Simulation summary

PtSnS₂Se [C2/m] was studied in optB88-vdW, where its formation enthalpy equals -0.37 eV/atom.
Within DFT (PBEsol), ordered LiHgP₀.₅Sb₀.₅ [R3m] is found to have an atomic volume of 21.4 Å³/atom.
Within PET-OMAD-S (machine-learned potential), ZrPd2Sn [P63/mmc] (remark: without LO-TO splitting) is found to have a highest phonon wavenumber at q = 0 (without LO–TO splitting) of 202 cm⁻¹.
KLiCdSe2 [I-4m2] was studied in DFT (PBEsol), where its electron effective mass m* equals 0.17 m₀.
NiAu3Al8 [Pm-3m] was studied in optB88-vdW, where its formation enthalpy equals -0.51 eV/atom.
When TiS (P63/mmc) is measured, the formation enthalpy is -65 kcal/mol (298 K). Within vdW-DF2, TiS [P-6m2] is found to have a formation enthalpy of -1.44 eV/atom.
BaMg₄Ge₂Si [P4/mmm] was studied in r²SCAN+SOC, where its atomic volume equals 23.3 Å³/atom.
Within DFT (PBEsol), YCu₃Al₂ [P6/mmm] is found to have an atomic volume of 15.5 Å³/atom.
Within HSE12s, Zr₄CN₂O [P2/m] is found to have a calculated energy gap of 0.00 eV.
VInSbF₆ [P3] ((0001) biaxial strain, ε = -1%) was studied in rVV10, where its min. optical phonon freq. at Γ (imag. as negative) equals 78.20 cm⁻¹.
Within LAK, Bi₂O₂S [Fmmm] is found to have an atomic volume of 18.6 Å³/atom.
Within r²SCAN+rVV10, Sc₂Ni₂Zn [Immm] (remark: doubtful: it includes the strain energy of another functional's geometry) is found to have a formation enthalpy of -0.50 eV/atom.